Computed values

At the LDA level, a 2D slab of SnPb₃S₂Se₂ (remark: doubtful) shows a conduction band minimum below the vacuum level of 3.6 eV.
At the PBE level, triclinic ordered Ta₀.₅Nb₀.₅ReSi₄ (P1̄) shows a mean density of states in a window of roughly ±0.4 eV centred on EF of 0.210 states/eV per atom and an excess enthalpy over a mechanical mixture of C2/m NbReSi₄ and C2/m TaReSi₄ of -0.195 meV atom⁻¹.
According to RPBE, a (112̄0)-oriented surface of trigonal CSi₃ (P3m1) (3.4 Å film) has a conduction band minimum below the vacuum level of 4.4 eV.
According to MACE-MPA-0 (machine-learned potential), MnPd4Zn (P21/m) (remark: not the ground state) has a V/N of 15 Å³/atom.
According to HSE06, a (112̄0)-oriented surface of rhombohedral Li₅NCl₂ (R3̄m) (7.2 Å film) has an ionization potential of 4.1 eV.
At the PBEsol level, Se_{Cl} in a sheet of YCl (1 in 18) shows a calculated energy gap between occupied and unoccupied states of 0.000 eV.
According to PBEsol, orthorhombic Hf₂Te₂HF₃ (Fmmm) has a volumetric mass density of 6.174 g/cm³, an average nearest-neighbor distance of 2.193 Å, an a-axis lattice constant of 8.068 Å, a length of lattice vector c of 10.90 Å, an average distance between F and its 2 nearest neighbours of 2.051 Å and an average distance between H and its 2 nearest neighbours of 1.980 Å.
At the PBEsol level, a (112̄0)-oriented surface of hexagonal KMo₂AgC₂ (P6̄m2) (4.7 Å film) shows an average nearest-neighbor distance of 2.229 Å, a film thickness measured between the outermost atomic centers of 4.421 Å and a shortest interatomic distance of 1.919 Å.
At the PBEsol level, a (001)-oriented surface of TiSi2-type TiGe₂ (13.2 Å film) shows a vacuum work function of 4.2 eV.
At the PBEsol level, a neutral W vacancy in WMoC2 (Pmm2) (32-atom cell) shows a mean outward relaxation of the nearest neighbours around the defect of 0.101 Å and a greatest distance moved by any host atom of 0.106 Å.
According to PBEsol, neutral Va_{N} in rhombohedral TiNbCN (R3m) (28-atom cell) has a mean outward relaxation of the nearest neighbours around the defect of 0.070 Å and a greatest distance moved by any host atom of 0.093 Å.
At the PBEsol level, P_{Ge} (site 6 of 6) in monoclinic SnSi₂Ge₃ (Cm) (8.33% P) shows a calculated energy gap between occupied and unoccupied states of 0.000 eV.
At the PBEsol level, Au_{Pt} in tetragonal PtHgIn (P4₂/mmc) (25% Au) shows an a-axis lattice constant of 4.509 Å, a length of lattice vector c of 6.505 Å, a mean dopant-site bond length (CN = 8) of 2.828 Å and a volume change per atom of 1.545 %.
According to PBEsol, Ga2AlAsSb2 (Imm2) (remark: without LO-TO splitting) has an ω_max(Γ) of 339 1/cm.
According to PBE, a (110)-oriented surface of tetragonal Pb₃SnSeTe₃ (P4/mmm) (6.4 Å film) has a conduction band minimum below the vacuum level of 3.4 eV.
According to MACE-MPA-0 (machine-learned potential), neutral Va_{Au} in rhombohedral PdAu (R3̄m) (under +0.75% of biaxial strain in the (0001) plane ({111} on the underlying cubic axes), 32-atom cell, Pd-rich) has a formation energy E_f of 0.8 eV.
At the HSE06@PBE level, beta-BeO shows a calculated widest gap in the density of states around EF of 9.056 eV and a calculated energy gap between occupied and unoccupied states of 9.056 eV. In the lab, BeO (P63mc) shows a band gap of 10.6 eV.
According to LDA, orthorhombic Sc₂NbVAl₄Sb₄ (C222) has a mean density of states in a window of roughly ±0.4 eV centred on EF of 0.554 states/eV per atom.
According to rigid-ion Morse (force field), a (010)-oriented surface of orthorhombic ordered Ge₀.₂₅Si₀.₇₅O₂ (Immm) (9.0 Å film) has a γ_surf of 2.0 J/m².
At the r²SCAN level, a (112̄0)-oriented surface of rhombohedral NaMoO₂ (R3̄m) (5.6 Å film) shows an ionization potential of 2.1 eV.
At the PBE level, a (112̄0)-oriented surface of rhombohedral GaTaC₂ (R3m) (8.6 Å film) shows an ionization potential of 4.3 eV.
At the PBE level, ZrTi3O8 (Pm) shows a V/N of 18 Å³/atom.
According to PBEsol, a (100)-oriented surface of monoclinic CuAl₆ (C2/m) (16.8 Å film) has an average nearest-neighbor distance of 2.691 Å, a film thickness measured between the outermost atomic centers of 15.62 Å and a shortest interatomic distance of 2.610 Å.
At the LDA level, Ta substituting for Ti in Ti2SiGeO8 (Immm) (1 in 6) (remark: doubtful) shows a net spin magnetization integrated over the cell of 0.249 μB and a highest spin magnetic moment among all atomic sites of 0.064 μB.
According to PBEsol, neutral Va_{Cd} in orthorhombic CdO (Imm2) (under -1% of biaxial strain in the (110) plane, 32-atom cell, O-rich) has a formation energy E_f of 3.1 eV.
According to PBE, neutral Zn_{Cu} in orthorhombic Cu₂ZnO₄ (Fddd) (28-atom cell, from the pure elements) (remark: doubtful) has a formation energy E_f of -0.6 eV.
At the PBEsol level, the (101) surface of AuTl2 (I4/mcm) (11.1 Å film) shows a mean density of states in a window of roughly ±0.2 eV centred on EF of 0.370 states/eV per atom.
According to PBE, neutral Va_{P} (site 1 of 2) in monoclinic SrZrNi₄P₄ (C2/m) (30-atom cell) has a mean density of states in a window of roughly ±0.4 eV centred on EF of 0.447 states/eV per atom.
At the TPSS level, a (112̄0)-oriented surface of trigonal HgGeNAs (P3m1) (7.7 Å film) shows an ionization potential of 5.2 eV.
At the LDA level, neutral Si_{Ge} (site 1 of 2) in rhombohedral Si₂CGe (R3m) (32-atom cell) shows a mean outward relaxation of the nearest neighbours around the defect of -0.040 Å and a greatest distance moved by any host atom of 0.069 Å.
At the PBE+U level, Cu_{Zn} in trigonal Mg₃Zn₂CdO₆ (P31m) (1 in 6) shows a net spin magnetization integrated over the cell of 0.999 μB and a highest spin magnetic moment among all atomic sites of 0.579 μB.
At the PBE level, a (112̄0)-oriented surface of rhombohedral ordered AlP₀.₅As₀.₂₅Sb₀.₂₅ (R3m) (6.1 Å film) shows a γ_surf of 0.7 J/m².